V_S + H near the interface of amorphous HfO2 on single-layer MoS2, within 1L MoS2, 1.5 Å away from interface no. 1 by HSE06+D3(BJ) (remark: one site in one model; this method missed its lab check) → isotropic Mo-95 hyperfine coupling constant of the atom with the largest spin density, charge state -2 59.7 MHz